Computed values

| Formula | Symmetry | System | Method | Remark | Result |
|---|---|---|---|---|---|
| aqueous reaction H9FN6Si4 (SMILES F[Si]12N[SiH]3N[SiH](N[SiH](N3)N1)N2) + H3PO4 → H12FN6O4PSi4 (SMILES N[SiH]1N[SiH]2N[SiH](N1)N[Si](F)(OP(=O)(O)O)N2) | - | undissociated molecules at 1 mol/L in pure water, no explicit solvent | ωB97M-V/C-PCM//B3LYP-D4 | checked against only a few measurements | Δ$_r$G(25 °C) -125.8 kJ/mol |
| a-Si$_3$N$_4$ with an areal density of 4.3 per nm² for NH$_2$ and 4.3 per nm² for NH | - | Ge2H6 adsorbed, 1.16 nm² cell | r2SCAN+rVV10 | one patch of a glass that a learned potential made; the slab has a lower form | nearest-neighbor distance from the molecule's Ge to surface N 3.33 angstrom; net QTAIM (Bader) charge of the adsorbed species 0.00 e |
| gas-phase electron-impact dissociative ionization e + AuCl(N$_2$) → AuCl⁺ + N$_2$ + 2e | - | - | ωB97M-V//ωB97X-D3(BJ) | not checked against measurements | 0 K thermochemical threshold energy 11.38 eV |
| monoclinic HfO2 | P21/c | interstitial Hf, charge +3, spin 1/2, about C1 symmetry, nucleus: O with 3 Hf at 2.00 to 2.08 Å, 3.98 Å from the atom with the most spin | DFT-HSE06 | - | ¹⁷O principal hyperfine coupling constant (smallest in magnitude) 1.48 MHz; oxygen-17 hyperfine interaction tensor eigenvalue with the middle absolute value 1.89 MHz; ¹⁷O A-tensor eigenvalue of largest magnitude -6.50 MHz; core-polarisation term of the isotropic ¹⁷O HFCC 1.67 MHz |
| an isolated pair of neutral Sn and Os atoms | - | lowest electronic state found, spin-unrestricted | scalar-relativistic r2SCAN | - | spin-squared expectation value ⟨S²⟩ at 1.5 Å 0.03; spin-squared expectation value ⟨S²⟩ at 1.6 Å 2.03; spin-squared expectation value ⟨S²⟩ at 1.8 Å 2.02; spin-squared expectation value ⟨S²⟩ at 2 Å 2.06; spin-squared expectation value ⟨S²⟩ at 2.2 Å 2.17 |
| α-cristobalite SiO$_2$(101) surface with 4.9 single silanol groups per nm² | - | surface O atom (bonded to Si, and to Hf of the adsorbate; 0.4 Å below the adsorbate-free surface's top heavy atom) beside the adsorbed product of the step O-Hf(NEtMe)3* + glycol → O-Hf(NEtMe)2(OCH2CH2OH)* + HNEtMe (earlier: Hf(NEtMe)4 binds at O-H and loses NEtMe as HNEtMe), coverage 0.61 per nm² | r2SCAN+rVV10 | the product may have lower forms | d_O-Si 1.59 angstrom; r(O_surf–Hf_ads) 2.00 angstrom |
| hydroxylated monoclinic ZrO$_2$($\bar{1}$11) with 4.5 bridging OH nm⁻² | - | reaction O-H* + HfCp(OMe)3 → O-Hf(OMe)3* + CpH (HfCp(OMe)3 = (cyclopentadienyl)trimethoxohafnium), 1.33 nm² cell, gas at 10 Pa | transition-state theory on r2SCAN+rVV10 | not checked against measurements | activation energy from the local Arrhenius slope for gaseous product desorption at 250 °C 0.58 eV; log10(A$_{des}$ / s⁻¹) for the gaseous product at 250 °C 15.9; log10 k in s⁻¹ for the product desorption step at 250 °C 10.3 |
| TiB2 | P6/mmm | H migration by the interstitial mechanism | PBEsol on rescaled r2SCAN geometries | not checked against measurements | diffusion barrier in the (001) plane without zero-point correction 0.55 eV; activation energy for migration in the (001) plane including r2SCAN zero-point energy 0.53 eV |
| amorphous indium gallium zinc oxide with an atomic ratio of In:Ga:Zn = 4:2:3 | - | Ga atom (bonded to 4 O; 2.82 Å from the defect) at interstitial H (charge -1; as a hydroxyl; nearest metals Zn at 2.4 Å, Zn at 2.4 Å, Ga at 2.5 Å, Zn at 2.6 Å and Ga at 2.8 Å) | LAK on r2SCAN geometries | such values missed their lab check; a learned potential made the glass; it may ionize in a larger cell; metals trap two of the electrons, and in HSE06 such forms are almost never as stable as charge +1 | quadrupole interaction constant C_Q of the ⁷¹Ga nucleus -17.7 MHz |
| In2O3 (Ia-3) with H on 4.17% of the O sites (1.9×10²¹ cm⁻³) | - | periodic array of neutral dopants, at the undoped r2SCAN lattice, no spin-orbit coupling | LAK on r2SCAN geometries | the same calculation in HSE06 missed its lab check | calculated E$_g$(charged) − E$_g$(neutral) for the undoped host with as many extra electrons in jellium -0.014 eV; blue shift of the absorption edge of the undoped host at the same electron concentration in jellium 1.671 eV; m*$_e$,opt of the undoped host at matched carrier density with jellium compensation 0.462 m_0; Drude plasma frequency of the pristine host with the same electron concentration and a uniform compensating background 2.39 eV |
| ordered Hf$_{0.5}$Zr$_{0.5}$O$_2$ | Pc, monoclinic | substitutional chromium on the hafnium site (Cr$_\text{Hf}$), an ordered alloy, in its lowest form at each charge | DFT-HSE06 | not checked against measurements | relaxation volume for q = -1, E$_F$ at the VBM -0.9 Å^3; relaxation volume for q = -1, E$_F$ at the CBM -2.7 Å^3 |
| polar o-Hf$_{0.5}$Zr$_{0.5}$O$_2$ with 12.5% of the cations replaced by Nd and 3.12% of the O sites left vacant as compensation | - | stress-free, one quasi-random Hf14Zr14Nd4O62 cell, uniform polarization reversal with oxygen crossing the cation planes, through Pbcm | DFT (LDA) | not checked against measurements | energy barrier to polarisation reversal, ΔE$_b$ 158.4 meV per formula unit; total energy change on polarization reversal with the dopant configuration frozen 27.5 meV per formula unit; spontaneous polarisation along c, taken as half the switched charge 70.1 μC/cm2 |
| gas-phase formation of SiHClI$_2$ and H$_2$ from SiH$_2$I$_2$ and HCl by protonolysis | - | - | ωB97M-V//ωB97X-D3(BJ) | this method missed its lab check on activation energies | enthalpy of activation at 298 K (singlet pathway, from separated reactants) 157.6 kJ/mol |
| a 6-atom Ru cluster on TiN(111), with a full layer of O in the places of the next N | - | unreacted with the surface | r2SCAN+rVV10 | this method missed its lab check; an idealized termination | energy of the heaped or upright form less the flat-lying form -2.16 eV |
| cerium-doped ZrO$_2$, monoclinic P21/c polymorph, 3.12% cation-site doping | - | stress-free, one quasi-random Zr31CeO64 cell | DFT-r2SCAN | - | ε$_r$^S (static, mean) 20.5; smallest principal component of the clamped static dielectric tensor 17.0; intermediate principal value of the clamped static dielectric tensor 21.4; largest principal static relative permittivity ε^S 23.2 |
| pair of neutral I and Os atoms in vacuum | - | lowest electronic state found, relative to the separate atoms | scalar-relativistic PBE0 | not checked against measurements | interaction energy ΔE$_{int}$ at 0.9 Å 504.4 eV; interaction energy ΔE$_{int}$ at 1 Å 320.8 eV; interaction energy ΔE$_{int}$ at 1.1 Å 206.8 eV |
| LaF$_3$(0001) facet | - | reaction La(CO)2* + 3 F* → La vacancy + LaF3(CO)2(g) at a top La atom (originally bonded to 9 F), 1.33 nm² cell | RPBE//r2SCAN+rVV10 | not checked against measurements; a state may be metastable | energy required for desorption of the etch product -0.62 eV |
| MgSiO$_3$ glass | - | reaction Si-O + H2O → Si-OH + H-O of one molecule with one Si-O bond, at one 1.71 Å bond picked for a low product, with the attacked Si bonded to 4 O, and the leaving O to 2 Si and 1 Mg at angles of 112° and 112° to the bond, with the molecule beside it, before it reacts | r2SCAN+rVV10 | a learned potential made the glass; other bonds change too | Bader charge on Si at the site of attack 3.22 e; Bader charge q(O) of the leaving atom -1.67 e; QTAIM charge of the molecule's O atom -1.39 e; Bader effective charge of the H atom that undergoes transfer 0.66 e |
| the aqueous cleavage of the Si-O bond of Si((CH2)3NH2)(OH)2-OSiH3 (a cluster model of a low-k film or a silane's monolayer) by F⁻ | - | 3 further explicit waters, etchant at 1 mol/L, associative path | LC-ωPBE-D3(BJ)/SMD//B3LYP-D4 | this method missed its lab check; the change with temperature is unreliable | log10(k$_{Eyring}$/s⁻¹) per bond at 80 °C with 1 mol/L etchant -1.5 |
| pristine Cu(111) | - | HfI4 adsorbed on a full inhibitor layer of butanethiol (bound by BuSH → C4H9S* + ½ H2; 6.1 per nm²), 1.48 nm² cell | r2SCAN+rVV10 | - | shortest Hf–H distance between the molecule and an inhibitor (Hf in the molecule, H in the inhibitor) 3.40 angstrom; z-position of the precursor Hf relative to the top heavy atom of the undisturbed layer 4.2 angstrom; net QTAIM (Bader) charge of the adsorbed species -0.04 e |
| MgO | Fm$\bar{3}$m, cubic | in tension along [111], other stresses relaxed | DFT-r2SCAN | past the first instability in r2SCAN | d(Mg–O) of the most stretched bond at tensile strain ε = 47.5% 2.520 angstrom; d(Mg–O) of the most stretched bond at tensile strain ε = 50% 2.546 angstrom |
| gaseous OsF3 | - | name: osmium trifluoride | B2GP-PLYP-D3(BJ)//ωB97X-D3(BJ) | the doublet is spin-contaminated, so the true gap may differ much | doublet-state electronic energy with respect to the quartet state 0.41 eV |
| pristine (101) facet of anatase TiO$_2$ | - | reaction Ti* + 4 HCOOH(g) → Ti vacancy holding 4 H + Ti(HCOO)4(g) at a top Ti atom (originally bonded to 5 O), 1.55 nm² cell | RPBE//r2SCAN+rVV10 | r2SCAN+rVV10 missed its lab check on which materials etch; the last uptake includes an O atom's return to its site | energy of the overall reaction per atom removed 0.43 eV |
| wurtzite ZnO | P6$_3$mc, hexagonal | substitutional titanium on the zinc site (Ti$_\text{Zn}$), charge +2, no free-carrier scattering, averaged over directions | PBEsol (partly with r2SCAN force constants) + T-matrix and Boltzmann transport | the same calculation in r2SCAN missed its lab check on dopants that give free carriers; the defect's scattering is probably a little low | lattice thermal conductivity (LTC) with 1 × 10^17 defects/cm^3 at room temperature 46.4 W/(m·K); κ$_{ph}$ (T = 300 K, n$_{def}$ = 1 × 10¹⁸ cm⁻³) 46.2 W/(m·K); phononic thermal conductivity at room temperature with 1 × 10¹⁹ defects per cubic centimetre 44.8 W/(m·K); lattice heat conductivity for 1 × 10²⁰ defects per cubic centimetre at room temperature 35.8 W/(m·K); lattice thermal conductivity at room temperature for a defect concentration of 1 × 10²¹ cm⁻³ 17.5 W/(m·K) |